DFT results

compound	symmetry	case	theory	formation enthalpy [eV]
Cd6STe5	C222, #21	neutral Te monovacancy (site 1 of 3), 24 atoms per supercell, pure elements as reference	r²SCAN	2.75